First-principles data

crystal & space group & case & functional & result \\
\hline
PtCo & R-3m & (11-20)-oriented surface, 6.6 Å film & LDA & average distance from each atom to its closest neighbor 2.475 Å; height difference between the highest and lowest nuclei in the film 5.215 Å; closest atom–atom distance 2.364 Å \\
PtNiS2 & R3m & sheet, 1 layer & rev-vdW-DF2 & average distance from each atom to its closest neighbor 2.246 Å; thickness d from the bottommost to the topmost atom 3.554 Å; lattice parameter along the a axis 3.501 Å \\
NiFe3I4Br4 & - & two-dimensional crystal & PBEsol & average distance from each atom to its closest neighbor 2.620 Å; thickness d from the bottommost to the topmost atom 3.124 Å; lattice parameter along the a axis 7.594 Å; mean Ni–neighbor distance (6 nearest neighbors) 2.625 Å; mean Fe–neighbor distance (6 nearest neighbors) 2.677 Å \\
ordered ScSbSe2Te0.25S0.75 & - & two-dimensional crystal & PBEsol & average distance from each atom to its closest neighbor 2.674 Å; thickness d from the bottommost to the topmost atom 6.849 Å; lattice parameter along the a axis 7.808 Å; mean Te–neighbor distance (3 nearest neighbors) 2.815 Å; mean S–neighbor distance (3 nearest neighbors) 2.484 Å \\
In2Cu & C2/m & (010)-oriented surface, 8.9 Å film & PBE & average distance from each atom to its closest neighbor 2.644 Å; height difference between the highest and lowest nuclei in the film 7.211 Å; closest atom–atom distance 2.572 Å \\
AlSc2N3 & - & film with its surfaces parallel to the (10-10) planes, about 8 Å thick ({211} on the underlying cubic axes), with Y for the outermost Sc & PBE & average distance from each atom to its closest neighbor 2.045 Å; thickness d from the bottommost to the topmost atom 7.153 Å; nearest-neighbour separation between a substitutional atom and the host film 2.170 Å \\
Ti & - & film with its surfaces parallel to the (001) planes, about 12 Å thick, with Fe for the outermost Ti & PBE & average distance from each atom to its closest neighbor 2.655 Å; thickness d from the bottommost to the topmost atom 9.146 Å; nearest-neighbour separation between a substitutional atom and the host film 2.555 Å \\
BSbO4 & I4_1/amd & (110)-oriented surface, 8.9 Å film & r2SCAN & average distance from each atom to its closest neighbor 1.586 Å; height difference between the highest and lowest nuclei in the film 8.522 Å; closest atom–atom distance 1.471 Å \\
Si3Ge2C3 & Fmm2 & (110)-oriented surface, 9.5 Å film & PBEsol & average distance from each atom to its closest neighbor 1.948 Å; height difference between the highest and lowest nuclei in the film 9.419 Å; closest atom–atom distance 1.803 Å \\
ordered Cd0.5Hg0.5S0.5Te0.5 & P3m1 & (11-20)-oriented surface, 4.4 Å film & PBEsol & average distance from each atom to its closest neighbor 2.524 Å; height difference between the highest and lowest nuclei in the film 3.087 Å; closest atom–atom distance 2.447 Å \\
In2Ni3Sb2 & Cm & (010)-oriented surface, 10.2 Å film & PBE & average distance from each atom to its closest neighbor 2.576 Å; height difference between the highest and lowest nuclei in the film 8.629 Å; closest atom–atom distance 2.505 Å \\
BAlAsBi & R3m & (11-20)-oriented surface, 7.9 Å film & PBEsol & average distance from each atom to its closest neighbor 2.214 Å; height difference between the highest and lowest nuclei in the film 6.574 Å; closest atom–atom distance 2.008 Å \\
PtNiGe2 & Pmn21 & (100) surface, 3.6 Å film & PBEsol & average distance from each atom to its closest neighbor 2.459 Å; height difference between the highest and lowest nuclei in the film 2.796 Å; closest atom–atom distance 2.459 Å \\
wurtzite GaAs & P63mc & (11-20) surface, 6.1 Å film & r2SCAN & average distance from each atom to its closest neighbor 2.432 Å; height difference between the highest and lowest nuclei in the film 4.419 Å; closest atom–atom distance 2.408 Å \\
rutile VO2 & P4_2/mnm & (001)-oriented surface, 6.8 Å film & LDA & average distance from each atom to its closest neighbor 1.817 Å; height difference between the highest and lowest nuclei in the film 5.454 Å; closest atom–atom distance 1.753 Å \\
SnS2 & I-42d & (110)-oriented surface, 7.6 Å film & LDA & average distance from each atom to its closest neighbor 2.327 Å; height difference between the highest and lowest nuclei in the film 6.293 Å; closest atom–atom distance 2.210 Å \\
Hf & Fm-3m & (110) surface, 9.4 Å film & PBEsol & average distance from each atom to its closest neighbor 2.996 Å; height difference between the highest and lowest nuclei in the film 7.503 Å; closest atom–atom distance 2.968 Å \\
ordered Mg0.5Zn0.5O & Pmc2_1 & (010)-oriented surface, 5.7 Å film & PBE & average distance from each atom to its closest neighbor 1.895 Å; height difference between the highest and lowest nuclei in the film 3.699 Å; closest atom–atom distance 1.863 Å \\
TaN & - & film with its surfaces parallel to the (11-20) planes, about 9 Å thick, with Mo for the outermost Ta & PBE & average distance from each atom to its closest neighbor 2.150 Å; thickness d from the bottommost to the topmost atom 7.072 Å; nearest-neighbour separation between a substitutional atom and the host film 2.045 Å \\
ordered Cd0.2Hg0.8Te & I-4m2 & (100)-oriented surface, 7.1 Å film & PBE & average distance from each atom to its closest neighbor 2.828 Å; height difference between the highest and lowest nuclei in the film 5.112 Å; closest atom–atom distance 2.814 Å \\
Rh & - & film with its surfaces parallel to the (11-20) planes, about 8 Å thick, with Pd for the outermost Rh & PBE & average distance from each atom to its closest neighbor 2.674 Å; thickness d from the bottommost to the topmost atom 6.762 Å; nearest-neighbour separation between a substitutional atom and the host film 2.688 Å \\
GeSb2SeTe3 & R3m & two-dimensional crystal, 1 layer & rev-vdW-DF2 & average distance from each atom to its closest neighbor 2.929 Å; thickness d from the bottommost to the topmost atom 11.06 Å; lattice parameter along the a axis 4.171 Å \\
NiSbSe & P2_13 & (001)-oriented surface, 9.0 Å film & PBEsol & average distance from each atom to its closest neighbor 2.414 Å; height difference between the highest and lowest nuclei in the film 7.526 Å; closest atom–atom distance 2.362 Å \\
D03 Fe3Ga & Fm-3m & (110) surface, 4.0 Å film & PBEsol & average distance from each atom to its closest neighbor 2.403 Å; height difference between the highest and lowest nuclei in the film 2.732 Å; closest atom–atom distance 2.367 Å \\